| Compound | Symmetry | Method | Remark | Result |
|---|---|---|---|---|
| orthorhombic Sc6IrCo5 | Cmmm | hybrid DFT (HSE06) | - | theoretical electronic band gap 0.00 eV |
| monoclinic Sr3Al2In4 | C2/m | DFT (PBEsol) | without LO-TO splitting | highest Γ-point phonon frequency 262 cm⁻¹ |